Calculated properties

PbSrZr<sub>2</sub>O<sub>6</sub> [Cmmm], using the BaSrZr<sub>2</sub>O<sub>6</sub> cell parameters by PBE0@PBE => computed band gap 5.1 eV
Hf2Ti3B2C3 [Cm], -0.5% biaxial strain in the (010) plane by DFT (PBE) => density of states within about 0.2 eV of the Fermi level 0.304 states/eV per atom, energy relative to the unstrained cell 1.137 meV/atom, mean in-plane stress, positive in tension -2.588 GPa
Ti<sub>3</sub>NbSi<sub>2</sub>Ge<sub>2</sub> [Pmmm], at p = 8 GPa by DFT (PBE) => density of states within about 0.2 eV of the Fermi level 0.597 states/eV per atom
In3AlSbAs3 [Pmm2], on the lattice of In3AlSbP3 by DFT (PBE) => computed smallest direct gap 0.259 eV
TiWO<sub>5</sub> [Amm2], (010) biaxial strain, ε = -1.2% by r2SCAN meta-GGA => density of states within about 0.2 eV of the Fermi level 0.050 states/eV per atom, energy relative to the unstrained cell 5.786 meV/atom, mean in-plane stress, positive in tension -6.138 GPa
HgMg<sub>3</sub>S<sub>2</sub>Se<sub>2</sub> [P3m1], (11-20) biaxial strain, ε = -2% by DFT-LDA => energy relative to the unstrained cell 4.037 meV/atom, mean in-plane stress, positive in tension -1.245 GPa
CdZnS2 [P-4m2], at 3 GPa by PBE+D3 => electron effective mass 0.15 electron masses
Pb<sub>5</sub>C<sub>4</sub>Ge [Imm2] by PET-MAD-S 1.6 (machine-learned potential) (remark: without LO-TO splitting) => highest zone-center phonon 491 cm⁻¹